r²SCAN+rVV10 gives a shorted capacitor of wurtzite Al0.67Sc0.33N (0001) between Al(111) electrodes (8 cation planes thick, ordered alloy with zigzag chains of the rarer cation, fcc Al strained to fit the film, abrupt single-domain model, with 1/3 N added for each outermost cation at its top interface, polarized away from the top interface) (remark: not checked against measurements; an electrode reconstructed) an out-of-plane polarization in the film's middle as a share of the bulk's of 102 %.